Ni<sub>3</sub>Ag<sub>5</sub>Au<sub>4</sub>In<sub>4</sub> [P-43m] / r2SCAN / volume 16.9 Å³ per atom